Calculated properties

- Ag3PS4 (I-42m, no. 121), (101) surface plane: r2SCAN surface energy σ 0.2 J/m²
- AgHgF3 (R3c, no. 161): r2SCAN volume 15 Å3/atom
- A15 Mo3Ge: linear response in r2SCAN λep (r2SCAN) 0.47 [measured: electron–phonon coupling constant 0.46 (A15, by McMillan's formula, disordered sample, residual resistivity about 45 uohm cm, mu*=0.1)]
- Cu2Al6O5(BO3)4 (Cm, no. 8), (100) surface plane: r2SCAN (remark: may be polar) surface energy σ 1.1 J/m²